formula, symmetry, case, method, remark, result
zirconia(001) surface, P4₂/nmc, "tetragonal structure, 15.7 Å slab, relaxed in the 1×1 cell, cut between atomic planes 0.56 Å apart, with O outermost on both sides, for the outermost O atom", r2SCAN, -, atomic displacement along the outward surface normal from the bulk-truncated position -0.04 Å; magnitude of the lateral shift from the unrelaxed bulk position 0.00 Å; net Bader charge -1.27 e; nearest O–Zr separation 2.029 Å
HfO2, P21/c, "(101) surface, baddeleyite structure, axes a < b < c, β = 100°, 16.8 Å slab, relaxed in the 1×1 cell, cut between atomic planes 1.10 Å apart, with O outermost on both sides, for the Hf atom 0.61 Å below the outermost atom", r2SCAN, -, atomic displacement along the outward surface normal from the bulk-truncated position -0.23 Å; magnitude of the lateral shift from the unrelaxed bulk position 0.18 Å; net Bader charge 2.53 e; nearest Hf–O separation 1.949 Å
nickel disilicide(100) surface, Fm3̄m, "fluorite-type structure, 16.2 Å slab, relaxed in the 1×1 cell, cut between atomic planes 1.35 Å apart, with Si outermost on one side and Ni on the other, on the side cut with Si outermost, for the outermost Si atom", r2SCAN, -, atomic displacement along the outward surface normal from the bulk-truncated position 0.03 Å; magnitude of the lateral shift from the unrelaxed bulk position 0.00 Å; net Bader charge 0.16 e; nearest Si–Ni separation 2.429 Å
titanium disilicide(001) surface, Cmcm, "C49 structure, axes a < c < b, 17.8 Å slab, relaxed in the 1×1 cell, cut between atomic planes 1.78 Å apart, with Ti and Si outermost on both sides, for the Si atom 1.80 Å below the outermost atom", r2SCAN, -, atomic displacement along the outward surface normal from the bulk-truncated position 0.08 Å; magnitude of the lateral shift from the unrelaxed bulk position 0.01 Å; net Bader charge -0.50 e; shortest Si-Si interatomic distance 2.443 Å
BP, F-43m, "(110) surface, 19.2 Å slab, relaxed in the 1×1 cell, cut between atomic planes 1.60 Å apart, with B and P outermost on both sides, for the P atom 1.73 Å below the outermost atom", r2SCAN, -, atomic displacement along the outward surface normal from the bulk-truncated position 0.00 Å; magnitude of the lateral shift from the unrelaxed bulk position 0.02 Å; net Bader charge -0.66 e; nearest P–B separation 1.89 Å
aluminum phosphide(111) surface, F4̄3m, "19.0 Å slab, relaxed in the 1×1 cell, cut between atomic planes 2.37 Å apart, with Al outermost on one side and P on the other, on the side cut with P outermost, for the outermost P atom", r2SCAN, may depend on the slab's thickness, atomic displacement along the outward surface normal from the bulk-truncated position -0.09 Å; magnitude of the lateral shift from the unrelaxed bulk position 0.00 Å; net Bader charge -1.68 e; nearest P–Al separation 2.329 Å; magnetic moment on the atom 0.15 μ_B
gallium oxide(0001) surface, R3̄c, "corundum-type structure, 17.9 Å slab, relaxed in the 1×1 cell, cut between atomic planes 0.60 Å apart, with Ga outermost on both sides, for the Ga atom 0.99 Å below the outermost atom", r2SCAN, -, atomic displacement along the outward surface normal from the bulk-truncated position -0.05 Å; magnitude of the lateral shift from the unrelaxed bulk position 0.00 Å; net Bader charge 1.98 e; nearest Ga–O separation 1.892 Å
copper dialuminide(001) surface, I4/mcm, "C16 structure, 16.8 Å slab, relaxed in the 1×1 cell, cut between atomic planes 1.20 Å apart, with Cu outermost on one side and Al on the other, on the side cut with Cu outermost, for the Al atom 1.17 Å below the outermost atom", r2SCAN, -, atomic displacement along the outward surface normal from the bulk-truncated position 0.24 Å; magnitude of the lateral shift from the unrelaxed bulk position 0.74 Å; net Bader charge 1.10 e; nearest Al–Cu separation 2.439 Å
AuSn(0001) surface, P6₃/mmc, "NiAs-type structure, 16.8 Å slab, relaxed in the 1×1 cell, cut between atomic planes 1.40 Å apart, with Sn outermost on one side and Au on the other, on the side cut with Sn outermost, for the Au atom 1.24 Å below the outermost atom", r2SCAN, "the clean faces are a reconstruction, which may need heat to form", atomic displacement along the outward surface normal from the bulk-truncated position 0.08 Å; magnitude of the lateral shift from the unrelaxed bulk position 0.00 Å; net Bader charge -0.91 e; nearest Au–Sn separation 2.804 Å
AlN, P63mc, "(10-11) surface, wurtzite structure, 18.9 Å slab, relaxed in the 1×1 cell, cut between atomic planes 0.39 Å apart, with Al outermost on both sides, on one of the slab's two faces, for the Al atom 1.66 Å below the outermost atom", r2SCAN, may depend on the slab's thickness, atomic displacement along the outward surface normal from the bulk-truncated position 0.04 Å; magnitude of the lateral shift from the unrelaxed bulk position 0.03 Å; net Bader charge 2.41 e; nearest Al–N separation 1.844 Å; magnetic moment on the atom 0.00 μ_B
iridium, Fm3̄m, "kink in the {100}-microfaceted close-packed step (A step) on the (111) surface, unreconstructed, from the vicinal (659) surface with kinks 9.5 Å apart and terraces 8.9 Å wide, mean over the Ir atoms with 7 neighbours within 3.25 Å", PBEsol, -, "displacement u⊥ from the bulk lattice site (normal to the vicinal plane, positive outwards) -0.15 Å; average bond length change relative to bulk -2.4 %; occupied d-band center relative to the Fermi level -2.89 eV"
CuZn(100) surface, Pm3̄m, "17.5 Å slab, relaxed in the 1×1 cell, cut between atomic planes 1.46 Å apart, with Zn outermost on one side and Cu on the other, on the side cut with Zn outermost, for the outermost Zn atom", r2SCAN, -, atomic displacement along the outward surface normal from the bulk-truncated position -0.05 Å; magnitude of the lateral shift from the unrelaxed bulk position 0.00 Å; net Bader charge 0.13 e; nearest Zn–Cu separation 2.477 Å
titanium digermanide(001) surface, Fddd, "C54 structure, axes b < a < c, 17.5 Å slab, relaxed in the 1×1 cell, cut between atomic planes 2.19 Å apart, with Ti and Ge outermost on both sides, for the Ge atom 2.27 Å below the outermost atom", r2SCAN, "the slab may have begun to change phase, so it may depend on the thickness", atomic displacement along the outward surface normal from the bulk-truncated position 0.05 Å; magnitude of the lateral shift from the unrelaxed bulk position 0.06 Å; net Bader charge -0.65 e; nearest Ge–Ti separation 2.565 Å
cobalt, Fm3̄m, "step running along the [011] direction on the (100) facet, unreconstructed, one layer high, from the vicinal (7 -1 1) surface with terraces 8.6 Å wide, mean over the Co atoms with 8 neighbours within 2.94 Å", PBEsol, -, "displacement u⊥ from the bulk lattice site (normal to the vicinal plane, positive outwards) -0.06 Å; average bond length change relative to bulk -1.1 %; occupied d-band center relative to the Fermi level -2.08 eV; magnetic moment on the atom 1.81 μ_B"
beryllium oxide(0001) surface, P6₃mc, "wurtzite structure, 21.9 Å slab, relaxed in the 1×1 cell, cut between atomic planes 1.65 Å apart, with Be outermost on one side and O on the other, on the side cut with Be outermost, for the outermost Be atom", r2SCAN, may depend on the slab's thickness, atomic displacement along the outward surface normal from the bulk-truncated position 0.01 Å; magnitude of the lateral shift from the unrelaxed bulk position 0.00 Å; net Bader charge 1.61 e; nearest Be–O separation 1.626 Å; magnetic moment on the atom 0.00 μ_B
rhodium, Fm3̄m, "step running along the [001] direction on the (110) facet, unreconstructed, one layer high, from the vicinal (320) surface with terraces 6.7 Å wide, for the Rh atom with 6 neighbours within 3.20 Å", PBEsol, -, "displacement u⊥ from the bulk lattice site (normal to the vicinal plane, positive outwards) -0.14 Å; average bond length change relative to bulk -2.5 %; occupied d-band center relative to the Fermi level -2.17 eV"